Task: estimate the r²SCAN+rVV10 result for CaYAgTe3 in P21/m.
Answer: elastic constant (C44) 20.8 GPa, elastic constant (C55) 17.5 GPa, elastic constant (C66) 29.4 GPa, elastic constant (C15) -6.0 GPa, elastic constant (C25) -0.4 GPa and elastic constant (C35) 2.4 GPa

Q: What does DFT (r2SCAN) give for AcPtSn2 in Cmcm?
A: The reflectance (450 nm) is 47 %, the reflectance (550 nm) is 48 %, the reflectance (633 nm) is 49 % and the reflectance (650 nm) is 49 %.

Q: What does DFT (r2SCAN) give for PuRuB4 in Cmmm?
A: The elastic constant (C44) is 216 GPa, the elastic constant (C55) is 189 GPa and the elastic constant (C66) is 204 GPa.

Q: What does DFT (r2SCAN) give for Ag5Al7 in Pmm2?
A: The interband ε2 (0.5 eV) is 198, the interband ε2 (0.75 eV) is 117, the interband ε2 (1 eV) is 74, the interband ε2 (1.25 eV) is 52, the interband ε2 (1.5 eV) is 37 and the interband ε2 (2 eV) is 23.

Task: estimate the DFT (r2SCAN) result for CoZnSb in Pnma.
Answer: mean Bader charge (Co) -0.22 e, mean Bader charge (Zn) 0.32 e and mean Bader charge (Sb) -0.10 e

Task: estimate the DFT (r2SCAN) result for CdSb2O6 in P-31m.
Answer: electron mass (in the ab plane) 0.26 m_e and electron mass (along c) 0.31 m_e

Q: What does DFT (r2SCAN) give for Ni7AlAs2Te2 in I4/mmm?
A: The formation energy is -0.29 eV/atom.

Task: estimate the r²SCAN+rVV10 shifted to the HSE06 gap result for MnONH in R3m.
Answer: refractive index at 589 nm (across c) 2.74 and refractive index at 589 nm (along c) 2.32

Task: estimate the DFT (r2SCAN) result for BaCe2FeS5 in I4/mcm.
Answer: band centre from the valence band top (filled shells, Fe 3d) -3.64 eV, electrons per atom (filled shells, S 3p) 4.8 and band centre from the valence band top (filled shells, S 3p) -3.39 eV

Q: What does DFT (r2SCAN) give for Ca2Ir2ZnSn3 in Cm?
A: The absorption of a small sphere in water (400 to 700 nm) is 19 μm²/μm³ and the absorption of a small sphere in water (700 to 1350 nm) is 6.6 μm²/μm³.

Q: What does DFT (r2SCAN) give for LaMn3Si2 in C2/m?
A: The magnetic moment is 0.00 μB/atom.

Q: What does r²SCAN + spin-orbit coupling give for Zn2TiF8 in C2/m?
A: The valence spin splitting is 0.00 meV, the valence spin splitting coefficient α is 0.00 eV Å, the conduction spin splitting is 0.00 meV and the conduction spin splitting coefficient α is 0.00 eV Å.

Task: estimate the DFT (r2SCAN) result for Ta2BS in P63/mmc.
Answer: absorption of a small sphere in water (400 to 700 nm) 18 μm²/μm³ and absorption of a small sphere in water (700 to 1350 nm) 5.3 μm²/μm³

Q: What does r²SCAN + spin-orbit coupling give for ZrP2S6 in P42/m?
A: The valence spin splitting is 0.00 meV, the valence spin splitting coefficient α is 0.00 eV Å, the conduction spin splitting is 0.00 meV and the conduction spin splitting coefficient α is 0.00 eV Å.

Q: What does DFT (r2SCAN) give for VO2F in P31?
A: The electrons per atom (filled shells, V 3d) is 2.8, the band centre from the valence band top (filled shells, V 3d) is -3.43 eV, the electrons per atom (filled shells, O 2p) is 4.6, the band centre from the valence band top (filled shells, O 2p) is -2.28 eV, the electrons per atom (filled shells, F 2p) is 5.5 and the band centre from the valence band top (filled shells, F 2p) is -3.30 eV.

Task: estimate the DFT (r2SCAN) result for Co7Ga in Fm-3m.
Answer: formation energy 0.00 eV/atom